First-principles data

Calculations on the recoil ejection of HfCl from the surface of aminated monoclinic HfO2(001), with 3.8 bridging NH2 and 3.8 bridging OH per nm², then modified (added HCl: 1.9 per nm²) (outward-normal kick to the whole HfCl group incl. shared ligands, 6 Hf-O and 1 Cl-Hf bonds to the surface, Hf 3.18 Å below the highest atom, 1.06 nm² cell, 0 K, one trajectory, 25.11 eV recoil, departing fragment = kicked atoms plus ligands that stayed on them, minus any that broke away) with r2SCAN molecular dynamics (remark: may be off, as the trajectory didn't conserve energy well) yield a m_sph of the departing fragment at t = 11.8 fs of 0.00 Bohr magnetons, a m_sph of the departing fragment at t = 22.3 fs of 0.00 Bohr magnetons, a m_sph of the departing fragment at t = 35.8 fs of 0.00 Bohr magnetons, a m_sph of the departing fragment at t = 49.3 fs of 0.00 Bohr magnetons, a m_sph of the departing fragment at t = 64.3 fs of 0.00 Bohr magnetons and a m_sph of the departing fragment at t = 82.3 fs of 0.00 Bohr magnetons.